First-principles data

Y3Si2S8At (space group C2/c) by DFT (r2SCAN) -> mean Bader basin volume V_Bader of Y 15.2 Å3, mean Bader basin volume V_Bader of Si 5.2 Å3, mean Bader basin volume V_Bader of S 27.3 Å3, mean Bader basin volume V_Bader of At 45.1 Å3
Sn4ZnRh (space group I4/mcm) by DFT (r2SCAN) -> mean Bader basin volume V_Bader of Rh 19.6 Å3, mean Bader basin volume V_Bader of Zn 15.6 Å3, mean Bader basin volume V_Bader of Sn 23.5 Å3
MgFeO3 (space group R-3) by r2SCAN+U -> mean Bader basin volume V_Bader of Mg 4.7 Å3, mean Bader basin volume V_Bader of Fe 7.0 Å3, mean Bader basin volume V_Bader of O 12.7 Å3
Ir2NiMn (space group I4/mmm) by DFT (r2SCAN) -> mean Bader basin volume V_Bader of Mn 9.2 Å3, mean Bader basin volume V_Bader of Ni 10.1 Å3, mean Bader basin volume V_Bader of Ir 16.5 Å3